First-principles data

Q: What does r2SCAN molecular dynamics give for the recoil ejection of HfF5 from the surface of rearranged form of amorphous HfO2 with F, then modified (O replaced by 2 F: 5.0 per nm²) (kick along the outward normal to the group HfF5 as a whole with ligands that it shared with its neighbours, which has 2 Hf-F and 4 F-Hf bonds to the surface and whose Hf lies 1.82 Å below the highest atom, 1.19 nm² cell at 0 K) (remark: not checked against measurements; may be off, as the trajectory didn't conserve energy well; a learned potential made the glass)?
A: The residual outward E_trans of escaped HfF₄ (est., E_recoil = 7.741 eV) is 0.11 eV.